{"compound": "amorphous InGaZnO4 generated with a cooling rate of 270 K/ps", "system": "O atom (bonded to 1 In and 3 Zn; 3.26 Å from the defect) at an O vacancy (charge +2; the missing O was bonded to 1 In, 1 Ga and 2 Zn; nearest metals In at 2.4 Å, Zn at 2.4 Å, Ga at 2.6 Å, Zn at 3.0 Å and Zn at 3.2 Å)", "method": "LAK on r2SCAN geometries", "remark": "such values missed their lab check; a learned potential made the glass; the sign means little, as η is near 1", "quadrupole coupling C_Q of ¹⁷O [MHz]": 2.17}